Computed values

We ran r²SCAN on HSE06 geometries on a vacancy of As next to interstitial H in zinc-blende GaAs (space group F-43m) (charge +1, spin 1/2, about Cs symmetry, nucleus: As with 4 Ga at 2.44 to 2.48 Å, 2.48 Å from the atom with the most spin, mean of 2 alike) (remark: this charge is never the stable one) and found that its C<sub>Q</sub>(⁷⁵As) is 22.5 MHz and its net spin within the atom's Voronoi cell is 0.038 electrons.